Simulation summary

r2SCAN+U gives CuNiCr2O8 (112) [No. 12] (O termination above 2 O) a theoretical energy gap at the surface of 0.52 eV.